DFT results

HSE06@PBE predicts that a (0001) slab of lutetium(III) sulfide (space group R3̄c) (t_film = 6.0 Å) has an electron affinity (EA) of 2.62 eV.

DFT (PBEsol) predicts that a (100) slab of antiferrodistortive STO (t_film = 8.2 Å) has an electron affinity (EA) of 3.73 eV. Experiment gives SrTiO3 (Pm-3m) an electron affinity of 3.9 eV.

DFT (PBE) predicts that a (112̄0) slab of Be₃ZnS₂Te₂ (space group R3m) (t_film = 9.6 Å) has an electron affinity (EA) of 3.58 eV.

DFT-LDA gives a nanosheet of hafnium disulphide an electron affinity (EA) of 5.41 eV.